Computed values

According to PET-OMAD-S (machine-learned potential), Ti3Pt3Ge2Si [I-4m2] has a VRH shear modulus G of 62.29 GPa, a polycrystalline Young's modulus (Hill) of 165.6 GPa, an elastic constant C11 of 257.1 GPa, an elastic constant C12 of 93.74 GPa, an elastic constant C13 of 133.0 GPa and an elastic constant C33 of 216.9 GPa.